Simulation summary

the reaction RhH(CO)3* → RhH(CO)2* + CO* on Rh(111)
functional: harmonic transition-state theory on rev-vdW-DF2
remark: this method missed its lab check on barriers
log10 of the rate constant of the forward reaction in s⁻¹ at 200 °C: 10.4
log10 of the rate constant of the forward reaction in s⁻¹ at 300 °C: 10.8
log10 of the rate constant of the forward reaction in s⁻¹ at 400 °C: 11.2
log10 of the reverse rate constant in s⁻¹ at 300 °C, per site at unit coverages: 7.6

ZnInGaO₄ (space group R3m), chromium replacing indium (Cr(In)), direction-averaged, ordered cell, neutral charge state with 3 unpaired electrons, n_def = 1×10^20 cm^-3
functional: r2SCAN + T-matrix and Boltzmann transport
remark: this method missed its lab check; leaves out scattering by the defect's spin or reorientation; the real, disordered material conducts heat much less well
lattice contribution to thermal conductivity at room temperature including boundary scattering with L_b = 20 nm: 5.42 W/mK
lattice contribution to thermal conductivity at room temperature including boundary scattering with L_b = 100 nm: 9.63 W/mK
lattice contribution to thermal conductivity at room temperature including boundary scattering with L_b = 1000 nm: 16.4 W/mK

gas-phase reaction Ta(OEt)5 + HF → TaF(OEt)4 + EtOH
functional: CCSD(T)//PBE0-D3(BJ)
remark: not checked against measurements
reaction enthalpy at 298 K: -36.2 kJ/mol

reaction SiHF₂-SiH₃ + OH⁻ (Si-Si cleavage, aqueous, Si cluster model), 1 M etchant, 3 more waters treated explicitly, associative channel, distinct from the lowest-lying path found
functional: ωB97M-V/C-PCM//B3LYP-D4
remark: this method missed its lab check; rough, as a constrained structure stands in for a saddle
ΔG‡ at 25 °C (maximum rise in G from the reactants or any prior minimum): 47.2 kJ/mol

the reaction CHCH2CHC* → CCH2CHC* + H* on Ru(0001)
functional: r2SCAN+rVV10//rev-vdW-DF2
remark: the same calculation in rev-vdW-DF2 missed its lab check
barrier height from the adsorbed reactant to the transition state: 0.22 eV

clean TiN(100), ordered monolayer of the phosphonic acid C8H19O3P (R-PO(OH)2 → RPO3* + H2, R = octyl), packing density 4.48 molecules/nm², 2 per supercell
functional: optB88-vdW on rev-vdW-DF2 geometries
remark: this kind of calculation missed its lab check; such changes were mostly too negative; noisy by about 0.05 eV
work function change upon coating: 1.86 eV

neutral Kr atom interacting with a neutral Ag atom in vacuum, energy: CM frame, scattering: classical, potential: repulsive part, state: lowest found
functional: scalar-relativistic Hartree-Fock
remark: not checked against measurements
elastic momentum-transfer cross section Q_m at 100 eV: 4.80 Å²
elastic momentum-transfer cross section Q_m at 300 eV: 3.06 Å²
elastic momentum-transfer cross section Q_m at 1000 eV: 1.72 Å²
elastic momentum-transfer cross section Q_m at 3000 eV: 0.895 Å²

planar-constrained hexagonal h-Al₀.₆₇Sc₀.₃₃N with 4.17% of the cations replaced by Zn and 4.17% by Ti, relaxed lattice parameters and positions (zero stress), one Al₂₈Sc₁₆Ti₂Zn₂N₄₈ SQS, no configurational averaging
functional: r²SCAN
remark: not checked against measurements
a lattice parameter: 3.446 Å
c-axis lattice constant: 4.308 Å